Calculated properties

At the DFT (r2SCAN) level, Pt5Mn3Ti2Sb5 (Imm2, orthorhombic) shows a net magnetic moment μ of 0.93 μB per atom.
According to DFT (r2SCAN), Si3O4F4 (I-42d) has a net magnetic moment μ of 0.00 μB per atom.
At the DFT (r2SCAN) level, Ni20Sc3B6 (Fm-3m, cubic) shows a net magnetic moment μ of 0.00 μB per atom.
According to DFT (r2SCAN), SnRh2U (I4/mmm, tetragonal) has a net magnetic moment μ of 0.66 μB per atom.
According to r²SCAN+D4, GaTeBr (Pnma, orthorhombic) has a net magnetic moment μ of 0.00 μB per atom.
At the DFT (r2SCAN) level, Zr5Ge4 (P63/mcm, hexagonal) shows a net magnetic moment μ of 0.00 μB per atom.
At the DFT (PBE) level, PdOs3Hf4 (Im-3m, cubic) shows a net magnetic moment μ of 0.00 μB per atom.
At the DFT (r2SCAN) level, MgClF (Pmmn, orthorhombic) shows a net magnetic moment μ of 0.00 μB per atom.
At the r²SCAN+rVV10 level, PaTl3S4 (I-43m, cubic) shows a net magnetic moment μ of 0.00 μB per atom.
According to r²SCANh, Ti3HfBa4O12 (R-3m, rhombohedral) has a net magnetic moment μ of 0.00 μB per atom.
According to r²SCAN+rVV10, MnBa3Se5 (I4/mcm, tetragonal) has a net magnetic moment μ of 0.00 μB per atom.
At the r²SCAN+rVV10 level, TeO3 (P6322, hexagonal) shows a net magnetic moment μ of 0.00 μB per atom.